1. Si (space group Fd-3m), substitutional Ga on the Si site at the 90° Shockley partial dislocation, Burgers vector 1/6⟨112⟩, line along ⟨110⟩, glide plane (111), core structure: glide set, with the double-period reconstruction, one defect per 15.4 Å of line: dielectric-dependent r2SCAN hybrid on r2SCAN geometries (remark: the same calculation in r2SCAN missed its lab check) defect–dislocation interaction energy at defect charge q = -1, with attraction counted as positive 0.39 eV
2. GaAs (space group F-43m), carbon on the gallium site at the undissociated screw dislocation, Burgers vector 1/2⟨110⟩, line along ⟨110⟩, core structure: glide set, reconstructed with a double period, one defect per 16.0 Å of line: HSE06 on r2SCAN geometries (remark: the same calculation in r2SCAN missed its lab check in Si) defect–dislocation interaction energy at defect charge q = +1, with attraction counted as positive 1.08 eV, defect–dislocation interaction energy at defect charge q = -1, with attraction counted as positive 2.06 eV